At the LDA level, TaNbC2 (P-6) shows a mean density of states in a window of roughly ±0.4 eV centred on EF of 0.547 states/eV per atom.

According to LDA, silver arsenide (Ag₃As) (#185) has a mean density of states in a window of roughly ±0.4 eV centred on EF of 0.252 states/eV per atom.

According to PBE, Al₇Ni₄Co (#10) (at 4 GPa) has a mean density of states in a window of roughly ±0.4 eV centred on EF of 0.473 states/eV per atom.

According to PBEsol, Al₁₀WNb (#148) has a mean density of states in a window of roughly ±0.4 eV centred on EF of 0.218 states/eV per atom.

According to r2SCAN+rVV10, WSnS4 (Pmma) (+1% uniaxial strain along [010]) (remark: doubtful: it relaxed to a cell whose proportions differ from the given one's by over 8%) has a mean density of states in a window of roughly ±0.4 eV centred on EF of 0.285 states/eV per atom, a strain energy of 0.904 meV per atom and a σ (uniaxial, tension positive) of 1.444 GPa.

According to PBEsol, spinel manganese ferrite (#227) has a mean density of states in a window of roughly ±0.4 eV centred on EF of 0.480 states/eV per atom, a spin polarization near the Fermi level of -70.69 % and a largest local spin magnetic moment μ_spin of 3.671 μ_B. Experiment gives it an ordered moment of 4.6 μB (spinel, for Mn, 4.2 K, tetrahedral A-site average, about 81% Mn, rest Fe, neutron diffraction).

According to PBEsol, Sn₅Ge (#8) has a mean density of states in a window of roughly ±0.4 eV centred on EF of 0.114 states/eV per atom.

According to PBEsol, HfNb5N6 (R32) has a mean density of states in a window of roughly ±0.4 eV centred on EF of 0.277 states/eV per atom.

According to LDA, Ge3Si3C (Cm) (-2% uniaxial strain along [001]) has a mean density of states in a window of roughly ±0.4 eV centred on EF of 0.069 states/eV per atom.

At the r2SCAN level, Al₈CuRuMo₂ (#25) (-2% biaxial strain in the (001) plane) shows a mean density of states in a window of roughly ±0.4 eV centred on EF of 0.430 states/eV per atom, a strain energy of 15.20 meV per atom and an avg. in-plane stress (+ = tension) of -7.217 GPa.

At the LDA level, GeSi5C5Sn (P3m1) (+2.4% biaxial strain in the (0001) plane, other dimensions held) shows a mean density of states in a window of roughly ±0.4 eV centred on EF of 0.162 states/eV per atom.

At the PBE level, NiCo₇Fe₈ (#123) (+1% biaxial strain in the (001) plane) shows a mean density of states in a window of roughly ±0.4 eV centred on EF of 0.818 states/eV per atom, a spin polarization near the Fermi level of -63.32 %, a largest local spin magnetic moment μ_spin of 2.780 μ_B, a strain energy of 1.424 meV per atom and an avg. in-plane stress (+ = tension) of 2.035 GPa.

According to r2SCAN, HfTaSi2O8 (C2/m) (-2.25% biaxial strain in the (100) plane, other dimensions held) (remark: doubtful) has a mean density of states in a window of roughly ±0.4 eV centred on EF of 0.076 states/eV per atom.

According to WC, CrHfN₂ (#174) (on the lattice of HfMoN2) (remark: doubtful) has a mean density of states in a window of roughly ±0.4 eV centred on EF of 0.512 states/eV per atom.

According to PBEsol, In₄B₄As₃Bi₅ (#25) has a mean density of states in a window of roughly ±0.4 eV centred on EF of 0.377 states/eV per atom.

At the PBEsol level, Mo₂HfSrP₆ (#28) (+1.5% biaxial strain in the (001) plane) shows a mean density of states in a window of roughly ±0.4 eV centred on EF of 0.431 states/eV per atom, a strain energy of 5.508 meV per atom and an avg. in-plane stress (+ = tension) of 3.356 GPa.